{"formula": "Zr3O4", "sg": "I4/mmm, No. 139", "xc": "r2SCAN", "density of states within about 0.2 eV of the Fermi energy [states/eV per atom]": 0.207}
{"formula": "YFClI", "sg": "R3m, No. 160", "xc": "HSE06+D3(BJ)", "calculated band-gap energy [eV]": 3.76}
{"formula": "Al2Ba", "sg": "Fd-3m, No. 227", "xc": "PBEsol", "total EPC strength λ": 0.572, "conduction-electron mean free path at 300 K [nm]": 5.765}
{"formula": "CaCsN3O6", "sg": "R3, No. 146", "xc": "MACE-MPA-0 (machine-learned potential)", "formation energy [eV per atom]": -1.21}
{"formula": "MgPt5", "sg": "P4/mmm, No. 123", "xc": "LDA+SOC", "remark": "doubtful: it includes the strain energy of another functional's geometry", "formation energy [eV per atom]": -0.25}
{"formula": "Zn4MgSe5", "sg": "I-4, No. 82", "xc": "B3PW91", "calculated minimum direct band gap [eV]": 2.904}
{"formula": "ZnLiAsO4", "sg": "I-4, No. 82", "xc": "PET-OMAD-S+D3(BJ) (machine-learned potential)", "frequency of the lowest Γ-point optical mode (negative values denote imaginary frequencies) [cm-1]": 157.6, "directionally averaged lattice thermal conductivity κL at 300 K [W/(m K)]": 8.120, "basal-plane (⊥ c) lattice thermal conductivity at T = 300 K [W/(m K)]": 6.809, "lattice contribution to the c-axis thermal conductivity at 300 K [W/(m K)]": 10.74, "average κL at 300 K (isotopically pure) [W/(m K)]": 8.219}
{"formula": "gray tin (Sn)", "case": "-2% uniaxial strain along [110]", "xc": "HSE06", "remark": "doubtful", "calculated band-gap energy [eV]": 0.25, "experiment": "unstrained Sn (α, Fd-3m): band gap 0.0 eV (0 K)"}
{"formula": "Mg2Cd3S4Se", "sg": "R3m, No. 160", "xc": "PBEsol", "frequency of the lowest Γ-point optical mode (negative values denote imaginary frequencies) [cm-1]": 27.08}
{"formula": "La4P3Se", "sg": "I4/mmm", "case": "on the lattice of Y4P3Se", "xc": "HSE12s", "density of states within about 0.2 eV of the Fermi energy [states/eV per atom]": 0.190}
{"formula": "Zn2SiO4", "sg": "I-42m, No. 121", "case": "+0.5% uniaxial strain along [001]", "xc": "PBEsol on HSE06 bands+SOC", "isotropically averaged electron mobility μe at 300 K [cm2/V·s]": 91.26, "electron mobility along the stress direction at 300 K [cm2/V·s]": 92.97, "electron mobility μe at 300 K averaged over directions normal to the stress axis [cm2/V·s]": 90.40}
{"formula": "AlTiSe", "sg": "P4/nmm, No. 129", "xc": "HSE06", "frequency of the lowest Γ-point optical mode (negative values denote imaginary frequencies) [cm-1]": 115.3}